Calculations on the (010) Ga₂AlAsTe₃ surface (space group No. 8) (6.1 Å thin film) with HSE06 hybrid DFT yield an average distance from each atom to its closest neighbor of 2.493 Å, an extent of the slab's atomic coordinates along the surface normal of 6.090 Å and a shortest interatomic distance d_min of 2.396 Å.
With DFT-LDA, we obtain for CrSeI (space group No. 11) (remark: doubtful) an effective mass of electrons of 1.12 m_0.
With HSE06 hybrid DFT, we obtain for ZrIn₃ (space group No. 139) an electronic DOS in a window of about ±0.4 eV centered on the Fermi energy of 0.303 states/eV per atom.
With HSE06 hybrid DFT, we obtain for Na incorporated on the Ga sublattice in Ga₂S₂Te (space group No. 109) (1/16 substitution) an a of 7.260 Å, a unit-cell edge length c of 10.38 Å, an average of the 4 shortest interatomic distances from the doping site of 2.825 Å and a relative variation of the volume per atom of 3.666 %.